Computed values

A N-on-B antisite defect in h-BN (at the measured lattice, charge +1, spin 1/2, about D3h symmetry, nucleus: B with 3 N at 1.42 to 1.48 Å, 2.5 Å from the atom with the most spin, mean of 6 alike) was studied in PBEsol on HSE06 geometries, where its a_iso(¹¹B) equals -2.78 MHz, its ¹¹B anisotropic hyperfine constant b (A∥ = a + 2b) equals 0.58 MHz, its C_Q(¹¹B) equals 3.12 MHz and its local spin population from Voronoi analysis equals 0.015 electrons.
A C-on-Si antisite defect complexed with a B dopant on a Si site in 3C-SiC (3C polytype, charge 0, spin 1/2, about Cs symmetry, nucleus: B with 3 C at 1.64 Å, part of the defect, 2.61 Å from the atom with the most spin) was studied in DD-PBE0 on HSE06 geometries, where its a_iso(¹¹B) equals 2.00 MHz, its ¹¹B anisotropic hyperfine constant b (A∥ = a + 2b) equals 1.78 MHz, its C_Q(¹¹B) equals 3.96 MHz and its local spin population from Voronoi analysis equals 0.029 electrons.
Li in an interstitial position complexed with a B dopant on a Si site in α-quartz SiO2 (P3221, #154) (charge -1, spin 1/2, about C1 symmetry, nucleus: B with 4 O at 1.43 to 1.50 Å and 1 Li at 2.42 Å, part of the defect, 4.84 Å from the atom with the most spin) was studied in DD-PBE0 on HSE06 geometries (remark: this charge is never the stable one), where its a_iso(¹¹B) equals 0.49 MHz, its ¹¹B anisotropic hyperfine constant b (A∥ = a + 2b) equals 0.38 MHz, its C_Q(¹¹B) equals -0.69 MHz and its local spin population from Voronoi analysis equals 0.000 electrons.